Computed values

compound	space group	case	theory	result
Pb2ZnHgTe4	P2/m	at 6 GPa	HSE06	density of states within about 0.2 eV of the Fermi level 0.166 states/eV per atom
WVCN	P3m1, trigonal	-	PET-MAD-S 1.6 (machine-learned potential)	shear modulus (Hill average) 121.6 GPa; Young's modulus (Hill average) 320.3 GPa; elastic constant C11 419.1 GPa; elastic constant C12 160.3 GPa; elastic constant C13 266.1 GPa; elastic constant C33 437.5 GPa